According to r²SCAN, with independent particles, GaHo in Cmcm, no. 63 (gap: HSE06, wavelength: 300, period: 100, width: 30, height: 150) has a real part of the film's complex refractive index at 300 nm of 2.38 and a thin-film extinction coefficient (k) at λ = 300 nm of 1.79.